Computed values

With HSE06 ΔSCF on r2SCAN+rVV10 geometries, we obtain for a Ru atom (in a molecule with no bond to the surface; bonded to 10 C) of intact adsorbed Ru(EtCp)2 on hydroxylated α-Al2O3(0001), with 15.3 bridging OH per nm² (coverage 0.73 per nm²) (remark: not checked against measurements; less sure for a transition metal in a compound) a core-level Ru 3d5/2 binding-energy shift (relative to Ru bonded to 10 C in gaseous Ru(EtCp)2) of -0.79 eV.